When an In atom (neighbours O at 2.06, 2.09, 2.30, 2.35 and 2.38 Å; H at 1.92 Å; nearest metal Zn at 3.14 Å; 1.92 Å from the defect) at an O vacancy holding two H (charge +2; as one H on metal and a hydroxyl; the missing O was bonded to 2 In and 1 Zn; nearest metals In at 2.1 Å, In at 2.1 Å, Zn at 2.6 Å, Zn at 3.6 Å and Zn at 3.6 Å) in amorphous InGaZnO4 of low density (5.53 g/cm³) is calculated with DFT (r2SCAN) (remark: not checked against measurements; a learned potential made the glass; without the cell's charged background, about 0.2 eV higher per unit of positive charge; with the core hole its sign may differ), the initial-state ΔBE(In 1s) vs. the In mean in the defect-free film is 0.41 eV and the initial-state In 1s core-level binding energy shift relative to the same atom in the defect-free structure is 0.54 eV.